First-principles data

Calculations on hexagonal CuNi in #187 with LDA (remark: doubtful) yield a maximum spin magnetic moment on a single atom of 0.000 μB.
Calculations on orthorhombic SnCSi22 in #38 with AM05 yield a ΔE_mix vs. Pmm2 SnSi11 and Pmm2 CSi11 of 1.881 meV per atom.